Simulation summary

Within HSE06, Na2LiAs (P63/mmc) is found to have a cell volume per atom of 21.5 Å³/atom.
Ag14AuIn7Ga6O28 (P-1) was studied in r²SCANh, where its cell volume per atom equals 13.5 Å³/atom.
Ta6Au2C3 (R-3m) was studied in r2SCAN, where its cell volume per atom equals 14.5 Å³/atom.
Within r²SCAN+rVV10, Sr3SnI2 (C2/m) is found to have a cell volume per atom of 40.3 Å³/atom.
Within HSE06, TlZnScSe3 (Cmcm) is found to have a cell volume per atom of 25.7 Å³/atom.
Rh8CdZn7Sb8 (Immm) was studied in r²SCAN+rVV10, where its cell volume per atom equals 18.6 Å³/atom.
CsRbCd2Cl6 (Pmn21) was studied in r²SCAN+rVV10, where its cell volume per atom equals 27.9 Å³/atom.
Hf2Be3Bi (R-3m) was studied in r²SCAN+rVV10, where its cell volume per atom equals 17.1 Å³/atom.
Within r2SCAN, GaAl4N5 (Cmc21) is found to have a cell volume per atom of 10.6 Å³/atom.
ZnGa2SiAs4 (I-42m) was studied in HSE06, where its cell volume per atom equals 22.3 Å³/atom.
CsRuIrAs2 (I-4m2) was studied in r2SCAN, where its cell volume per atom equals 24.4 Å³/atom.
Rb2HfSi3O9 (P63/m) was studied in r2SCAN, where its cell volume per atom equals 14.7 Å³/atom.